Simulation summary

With r2SCAN, we obtain for Pb on the Sn site in RaB$_{2}$SnO$_{6}$ (R$\bar{3}$) (1/7 substitution) a substitutional energy of 2.9 eV.